Simulation summary

MgCu4Tl (F-43m) / HSE06 / calculated Eg: 0.00 eV
Zn₂Mg₂SeTe₃ (P4̄m2), in the Cd₂Zn₂SeTe₃ lattice / MACE-MPA-0 (machine-learned potential) / wavenumber of the lowest-lying optical phonon at the Brillouin zone centre (negative if imaginary): 44.46 cm⁻¹